Simulation summary

PBEsol predicts that a single Sb adatom at an A step (with a square microfacet) of Pt(111) has a distance to the nearest Pt atom (at the step's foot) of 2.66 Å, a Bader charge (at the step's foot) of 0.79 e and a magnitude of its Hirshfeld spin moment (at the step's foot) of 0.00 μB.